1. orthorhombic LaOS [#64]: GGA-PBE total magnetic moment per atom 0.00 Bohr magnetons per atom
2. hexagonal ZrSc6As3 [#186]: GGA-PBE total magnetic moment per atom 0.00 Bohr magnetons per atom
3. LiRhH3 [Pm-3m]: the learned potential PET-MAD, at its own relaxed structure and not DFT's equilibrium volume V0 from a machine-learned potential 7.88 Å³ per atom, ML-potential formation energy E_form -0.343 eV per atom, energy with respect to competing phases using a machine-learning interatomic potential -29 meV/atom
4. rhombohedral Sn2Ag2Te3 [#166]: r2SCAN+rVV10 formation energy -0.17 eV per atom
5. Bi2MgSe4 [R-3m]: r2SCAN+rVV10 cell volume per atom 26.7 Å³ per atom
6. monoclinic FeK2O4 [#12]: r²SCAN cell volume per atom 16.5 Å³ per atom
7. orthorhombic NaF·3H2O [#44]: r2SCAN+rVV10 cell volume per atom 8.0 Å³ per atom
8. tetragonal GaCo4Mn2P [#123]: r²SCAN largest local moment 3.25 Bohr magnetons, saturation magnetization 1.32 T, magnitude of the spin polarization at the Fermi level 94 %, E(lowest non-FM order) − E(FM) 158 meV per magnetic atom
9. orthorhombic GaPd2Eu [#63]: r²SCAN formation energy -0.74 eV per atom
10. LiRaPt [P63/mmc]: r²SCAN total magnetic moment per atom 0.00 Bohr magnetons per atom
11. BaSiS3 [P212121]: r2SCAN+rVV10 total magnetic moment per atom 0.00 Bohr magnetons per atom
12. hawleyite (CdS): r2SCAN+rVV10 total magnetic moment per atom 0.00 Bohr magnetons per atom
13. tetragonal VPtO4 [#109]: PBE+U cell volume per atom 10.7 Å³ per atom
14. orthorhombic RuW2B [#63]: r²SCAN shear modulus 138.6 GPa, Young's modulus of elasticity 365 GPa
15. tetragonal LaCa2F7 [#139]: r²SCAN total magnetic moment per atom 0.00 Bohr magnetons per atom
16. rhombohedral Zn4RbSb3 [#166]: GGA-PBE total magnetic moment per atom 0.00 Bohr magnetons per atom
17. tetragonal InLiSiTe4 [#82]: r2SCAN+rVV10 formation energy -0.46 eV per atom
18. orthorhombic Al7Ba3 [#63]: r²SCAN formation energy -0.25 eV per atom
19. MoRuAs2 [P21/m]: r²SCAN ρ 9.09 g/cc, atomisation energy per atom 4.66 eV per atom, electronic density of states at the Fermi level N(EF) 0.64 per eV per atom
20. TmNi4Be4 [I4/mmm]: GGA-PBE shear modulus 57.8 GPa, Young's modulus of elasticity 152 GPa
21. CoMnO2 [Pna21]: r2SCAN+U calculated smallest valence-to-conduction band separation at the same k-point 0.68 eV
22. CsSb3F10 [Cm]: r²SCAN ρ 4.14 g/cc, ΔE vs. competing phases 46 meV/atom, atomisation energy per atom 3.79 eV per atom
23. monoclinic MgCs2Br4 [#11]: HSEsol cell volume per atom 39.9 Å³ per atom
24. rhombohedral Ag2PSe3 [#148]: r2SCAN+D4 total magnetic moment per atom 0.00 Bohr magnetons per atom